When the Mn_Ga–V_N complex in Ga1 N1 (charge +1, spin 2, about Cs symmetry, nucleus: Mn with 3 N at 1.92 to 1.93 Å, part of the defect and with the most spin) is calculated with r2SCAN on HSE06 geometries (remark: transition-metal guests' couplings missed their lab check; the orbital term is left out, and may be large), the ⁵⁵Mn isotropic hyperfine coupling constant is 2.45 MHz and the ⁵⁵Mn anisotropic hyperfine coupling b (A∥ = a + 2b) is 16.8 MHz.